Simulation summary

Compound & Symmetry & Theory & ⟨V_Bader⟩(Hf) [Å³] & ⟨V_Bader⟩(Fe) [Å³] & ⟨V_Bader⟩(Al) [Å³] \\
\hline
HfFe6Al6 & Immm & DFT (r2SCAN) & 14.9 & 17.1 & 9.9 \\